First-principles data

We ran r2SCAN+rVV10 on Na17CaDy7Cl40 (space group P1, no. 1) and found that its density is 2.88 g/cc and its signed distance to the hull of all other phases (positive above) is 33 meV atom⁻¹.
When sodium hexafluoroantimonate (space group R-3, no. 148) is calculated with r²SCAN, the density is 3.54 g/cc, the signed distance to the hull of all other phases (positive above) is -193 meV atom⁻¹ and the cohesion energy is 3.84 eV atom⁻¹.
In the lab, LiAsO3 (C2/c) shows a density of 3.66 g/cm³ (single crystal, pycnometry). We ran r2SCAN+rVV10 on lithium metaarsenate (space group C2/c, no. 15) and found that its density is 3.81 g/cc, its signed distance to the hull of all other phases (positive above) is 45 meV atom⁻¹ and its cohesion energy is 4.37 eV atom⁻¹.
When IrB3S3 (space group Cmc21, no. 36) is calculated with r²SCAN, the density is 6.24 g/cc and the cohesion energy is 5.32 eV atom⁻¹.
As measured, ScAlO3 (Pnma) has a density of 4.28 g/cm³ (perovskite). We ran r²SCAN on scandium aluminate perovskite (space group Pnma, no. 62) and found that its density is 4.29 g/cc, its signed distance to the hull of all other phases (positive above) is 14 meV atom⁻¹ and its cohesion energy is 6.80 eV atom⁻¹.
Experimentally, Ca3AlN3 (monoclinic, P21/c) has a density of 2.993 g/cm³ (single crystal, calculated from X-ray cell). When Ca3AlN3 (space group Pnma) is calculated with r²SCAN, the density is 3.16 g/cc, the signed distance to the hull of all other phases (positive above) is 45 meV atom⁻¹ and the cohesion energy is 4.62 eV atom⁻¹.
When SrPdPb (space group Pnma, no. 62) is calculated with r²SCAN, the density is 8.53 g/cc, the cohesion energy is 3.58 eV atom⁻¹ and the density of states at the Fermi level is 0.43 per eV per atom.
We ran r²SCAN on Ru2Rh2Ga3Sn2 (space group Cmmm, no. 65) and found that its density is 10.03 g/cc, its signed distance to the hull of all other phases (positive above) is 82 meV atom⁻¹, its cohesion energy is 4.68 eV atom⁻¹ and its density of states at the Fermi level is 0.30 per eV per atom.